{"formula": "As2CsRh2", "sg": "No. 139", "xc": "r²SCAN", "bulk modulus B0 [GPa]": 52}
{"formula": "UO", "sg": "R-3m", "xc": "r2SCAN+U", "bulk modulus B0 [GPa]": 130}
{"formula": "AuCuLiSn", "sg": "No. 164", "xc": "r²SCAN", "bulk modulus B0 [GPa]": 83}
{"formula": "Co3Ge2In", "sg": "No. 191", "xc": "r²SCAN", "bulk modulus B0 [GPa]": 162}
{"formula": "Te2Zn2Zr7", "sg": "No. 12", "xc": "r²SCAN", "bulk modulus B0 [GPa]": 111}
{"formula": "CoNbO4", "sg": "No. 109", "xc": "r2SCAN+U", "bulk modulus B0 [GPa]": 237}
{"formula": "MnRhRu2Si4Sm2", "sg": "No. 21", "xc": "r²SCAN", "bulk modulus B0 [GPa]": 147}
{"formula": "PtRu8W", "sg": "No. 38", "xc": "r²SCAN", "bulk modulus B0 [GPa]": 335}